Within HISS, a-InGaZnO (In:Ga:Zn = 5:1:3) with one O atom replaced by F (mean across sites) (remark: a learned potential made the glass; not checked against measurements; some sites trap no further electrons; some of its traps are shallow in r2SCAN, and may ionise in a larger cell) is found to have an E_c − ε(1-/1+) of -0.76 eV.

Within HSE06, amorphous indium zinc oxide (In:Zn = 2:1 in atomic ratio) with interstitial oxygen (peroxo site, q = 0 geometry: d(O–Zn) = 2.08 Å, d(O–In) = 2.18 and 2.44 Å, d(O′–In) = 2.26 and 2.27 Å) (remark: a learned potential made the glass; not checked against measurements, and a related check on crystals missed; a single hole may be bound too weakly; one site in one model; includes a lasting rearrangement of the glass) is found to have an E_c − ε(1-/0) of 0.32 eV, an E_c − ε(2-/1-) of 1.28 eV, an ε(1-/0) − E_v of 1.63 eV and an ε(2-/1-) − E_v of 0.67 eV.

oxygen vacancy in amorphous mixed Ga–Zn oxide, metal ratio Ga:Zn = 5:1 (sample #2, 174 atoms) was studied in HISS (remark: a learned potential made the glass; not checked against measurements), where its thermodynamic (+2/0) level measured downwards from the conduction band minimum, with the site optimized separately for each charge state equals 0.53 eV.

a substitutional nitrogen impurity (N_O) in amorphous InGaZnO4 (first shell of the O site before the defect is introduced: Ga at 1.84 Å, Zn at 1.96 Å, In at 2.19 Å) was studied in r2SCAN (remark: a learned potential made the glass; not checked against measurements, and a related check on crystals missed; a single hole may be bound too weakly; one site in one model; includes a lasting rearrangement of the glass), where its E_c − ε(0/1+) equals 1.06 eV, its E_c − ε(1-/0) equals 0.13 eV, its ε(0/1+) − E_v equals 0.38 eV and its ε(1-/0) − E_v equals 1.31 eV.

amorphous indium zinc oxide (In:Zn = 1:3 in atomic ratio) with interstitial oxygen (at a site where it rests at charge 0 as a peroxide ion, with O bonded to Zn at 1.98 Å, In at 2.18 Å, and O bonded to Zn at 1.94 Å, Zn at 2.08 Å, In at 2.27 Å) was studied in HSE06 (relaxed in HSE06) (remark: a learned potential made the glass; not checked against measurements, and a related check on crystals missed; the RPA puts such levels lower in energy; one site in one model; includes a lasting rearrangement of the glass), where its E_c − ε(2-/0) equals 0.70 eV.

Within r2SCAN+rVV10, Be on B's site in free-standing monolayer h-BN (remark: the conduction band edge is a weakly bound state; such values missed their lab check) is found to have an E_c − ε(1-/0) of 4.13 eV.

a-InGaZnO (In:Ga:Zn = 1:3:2) with one O atom replaced by Cl (O site coordinated by one Ga (1.79 Å), two Zn (1.94, 2.10 Å) and one In (2.41 Å) in the pristine host) was studied in DD-PBE0 (remark: a learned potential made the glass; not checked against measurements; one site in one model; the ion has left its site, so it's more like an interstitial near a neutral vacancy), where its E_c − ε(1-/1+) equals 0.71 eV.

Within r2SCAN, O interstitial in amorphous In-Ga-Zn-O (In:Ga:Zn = 4:1:1) (at a site where it rests at charge 0 as a peroxide ion, with O bonded to In at 2.32 Å, In at 2.35 Å, Zn at 2.49 Å, and O bonded to In at 2.24 Å, In at 2.27 Å, In at 2.62 Å) (remark: a learned potential made the glass; not checked against measurements, and a related check on crystals missed; the RPA puts such levels lower in energy; one site in one model; includes a lasting rearrangement of the glass) is found to have an E_c − ε(2-/0) of 0.36 eV.

O interstitial in amorphous In-Ga-Zn-O (In:Ga:Zn = 2:1:1) (at a site where it rests at charge 0 as a peroxide ion, with O bonded to In at 2.18 Å, Ga at 2.19 Å, In at 2.24 Å, and O bonded to In at 2.11 Å) was studied in r2SCAN (remark: a learned potential made the glass; not checked against measurements, and a related check on crystals missed; the RPA puts such levels lower in energy; one site in one model), where its E_c − ε(2-/0) equals 0.66 eV.

Within HSE06, a-InGaZnO (In:Ga:Zn = 1:1:4) with one O atom replaced by N (O site, d(O–Zn) = 1.87, 1.92, 1.93 Å and d(O–In) = 2.24 Å in the defect-free cell) (remark: a learned potential made the glass; not checked against measurements, and a related check on crystals missed; the RPA puts such levels lower in energy; one site in one model) is found to have an E_c − ε(1-/1+) of 0.62 eV.

Within HISS, amorphous indium gallium oxide (In:Ga = 1:5 in atomic ratio) with interstitial oxygen (site relaxing to a peroxide at q = 0, first O: d(O–Ga) = 1.85, 2.34 Å, second O: d(O–Ga) = 1.96 Å, d(O–In) = 2.18 Å) (remark: a learned potential made the glass; not checked against measurements, and a related check on crystals missed; one site in one model; includes a lasting rearrangement of the glass) is found to have an E_c − ε(2-/0) of 1.97 eV and an ε(2-/0) − E_v of 2.30 eV.

O interstitial in amorphous In-Ga-Zn-O (In:Ga:Zn = 1:4:1) (site relaxing to a peroxide at q = 0, first O: d(O–Ga) = 1.92, 1.95 Å, second O: d(O–Ga) = 2.03 Å, d(O–Zn) = 2.06 Å) was studied in HSE06 (remark: a learned potential made the glass; not checked against measurements, and a related check on crystals missed; the RPA puts such levels lower in energy; one site in one model), where its E_c − ε(2-/0) equals 0.97 eV.